formula, case, method, remark, minimum interatomic separation between Co and C [angstrom]
gaseous CoCp(C4H6)⁻, "doublet, rearranged, anion of: (butadiene)(cyclopentadienyl)cobalt", ωB97X-D3(BJ), a ground state's spin is unsure, 1.946